heavily Be-doped GaAlAs₂ (P-4m2) with 6.25% substitution on the Ga sublattice (6.8×10²⁰ cm⁻³) (non-SOC calculation, ordered alloy host at its undoped r2SCAN lattice constants, periodic neutral impurity array) was studied in LAK on r2SCAN geometries (remark: the same calculation in HSE06 missed its lab check), where its computed change in E_g with doping (host-like valence edge to host-like conduction edge) equals 0.009 eV.
Within LAK on r2SCAN+rVV10 geometries, fluorine-doped 2H-MoSe₂ (P63/mmc) at a doping level of 6.7×10²⁰ atoms/cm³ (2.08% Se-site substitution) (3D bulk layered phase, charge-neutral ordered dopants, undoped r2SCAN+rVV10 cell, dopant site with only a mirror plane (m), no spin-orbit) (remark: not checked against measurements; another form is close in energy, and other methods may prefer it; other states lie between the host-like edges) is found to have a computed change in E_g with doping (host-like valence edge to host-like conduction edge) of 0.006 eV.